{"formula": "amorphous InGaZnO4 (cooled at 3 K/ps)", "case": "O atom (bonded to 1 Ga and 3 Zn; 3.00 Å from the defect) at an O vacancy (charge +2; the missing O was bonded to 2 Ga and 1 Zn; nearest metals Ga at 1.9 Å, Ga at 2.0 Å, Zn at 2.7 Å, Zn at 2.8 Å and Zn at 3.2 Å)", "xc": "HSE06 on r2SCAN geometries", "remark": "such values missed their lab check; a learned potential made the glass; the sign means little, as η is near 1", "C_Q(¹⁷O) [MHz]": 2.35}